Computed values

Crystal & Symmetry & Functional & E_f [eV/atom] \\
\hline
rhombohedral ReB2 (rhenium boride) & R-3m & optB86b-vdW & -0.35 \\